a shorted capacitor of tetragonal (P4mm) PbZr0.5Ti0.5O3 (001) between Ir-ended IrAl(001) electrodes, 16 cation planes thick, ending in (Zr,Ti)O2 below and PbO above, ordered alloy, CsCl-type IrAl strained to fit the film, abrupt single-domain model, polarized away from the top interface, planes counted from the interface that the polarization points away from by r2SCAN+rVV10 (remark: not checked against measurements; the electrode is strained by up to 5.7%) -> out-of-plane polar shift between the cation and anion sublattices at cation layer 7 0.40 Å, out-of-plane polar shift between the cation and anion sublattices at cation layer 8 0.30 Å, out-of-plane polar shift between the cation and anion sublattices at cation layer 9 0.40 Å, out-of-plane polar shift between the cation and anion sublattices at cation layer 10 0.30 Å, out-of-plane polar shift between the cation and anion sublattices at cation layer 11 0.40 Å, out-of-plane polar shift between the cation and anion sublattices at cation layer 12 0.30 Å